Ca2Ir4ZnGa3 [P-4m2] by mBEEF -> density of states within about 0.4 eV of the Fermi energy 0.375 states/eV per atom
W5Si3 [C2/c] by HISS -> density of states within about 0.4 eV of the Fermi energy 0.446 states/eV per atom
blue gold (AuIn2), Y-on-In substitution (Y_In), substitution level 1/16 by PBEsol -> density of states within about 0.4 eV of the Fermi energy 0.360 states/eV per atom
Sc3Pd2In4 [P-6], neutral Pd-on-Sc antisite (Pd_Sc), simulation box of 27 atoms by HSEsol -> density of states within about 0.4 eV of the Fermi energy 0.350 states/eV per atom
LaCuGa [P31m], Pt substituting for Cu (next to 3 Ga and 6 La), 1 in 18 by r²SCAN+SOC -> density of states within about 0.4 eV of the Fermi energy 0.528 states/eV per atom
Hf2AlSi2 [Immm] by HSEsol -> density of states within about 0.4 eV of the Fermi energy 0.357 states/eV per atom
CaY2ZrP4 [P2/m], neutral Y vacancy (site 1 of 2), 32-atom cell by LDA -> density of states within about 0.4 eV of the Fermi energy 0.356 states/eV per atom
GdH3 [P-3c1], neutral Li interstitial, 24-atom cell by PBEsol -> density of states within about 0.4 eV of the Fermi energy 0.333 states/eV per atom, total spin moment ms of the cell 41.82 Bohr magnetons, maximum spin magnetic moment on a single atom 6.786 Bohr magnetons
ordered Ba0.5Sr1.5Zn [C2/m], neutral vacant Sr site (Va_Sr) (site 3 of 3), simulation box of 36 atoms by r2SCAN -> density of states within about 0.4 eV of the Fermi energy 1.103 states/eV per atom
Ag6GaAl [P4/mmm], neutral Ag-on-Al antisite, 32-atom cell by r2SCAN -> density of states within about 0.4 eV of the Fermi energy 0.270 states/eV per atom
Ag3Cu3Sn2 [P4mm], Cd substituting for Sn (next to 4 Ag and 8 Cu), 1 in 8 by vdW-DF2 -> density of states within about 0.4 eV of the Fermi energy 0.275 states/eV per atom
Ca5Cu2Cd [Fmmm], La substituting for Ca (9-fold site), 1 in 20 by PBEsol -> density of states within about 0.4 eV of the Fermi energy 0.775 states/eV per atom
ordered W2.5Mo2.5Ge3 [P1], neutral W-on-Mo antisite (W_Mo) (6-fold site), simulation box of 32 atoms by SOGGA -> density of states within about 0.4 eV of the Fermi energy 0.649 states/eV per atom
Sc4As3Se [Pm-3m], P-on-Se substitution (P_Se), substitution level 1/4 by PBEsol -> density of states within about 0.4 eV of the Fermi energy 0.241 states/eV per atom
EuAuAs [P6_3/mmc], Si-on-As substitution (Si_As), substitution level 1/8 by r2SCAN -> density of states within about 0.4 eV of the Fermi energy 2.418 states/eV per atom, near-EF spin polarization 97.09 %, total spin moment ms of the cell 55.2 Bohr magnetons, maximum spin magnetic moment on a single atom 6.878 Bohr magnetons
NbCrGaC [P63mc] by LDA -> density of states within about 0.4 eV of the Fermi energy 0.689 states/eV per atom